First-principles data

Compound; Symmetry; Case; Method; Result
Cu5Fe3; P2/m; -; MACE-MPA-0 (machine-learned potential); V/N 12 Å³/atom
RuMo2Nb3; Cmmm; (001) biaxial strain, ε = +1.5%; GGA-PBEsol; "electronic density of states near the Fermi level (within about 0.4 eV) 0.599 states/eV per atom; strain energy per atom 9.701 meV per atom; average in-plane normal stress (+ tensile, − compressive) 6.655 GPa"
SnZn4Mn; R3m; -; PBEsol+DMFT; "largest paramagnetic-state d-shell local moment at long times 3.291 Bohr magnetons; maximum equal-time d-shell moment 3.447 Bohr magnetons"
NbTi2CrN4; R3m; -; GGA-PBEsol; "electronic density of states near the Fermi level (within about 0.2 eV) 0.408 states/eV per atom; DOS spin polarization near E_F -7.70 %; largest on-site spin moment 2.092 Bohr magnetons"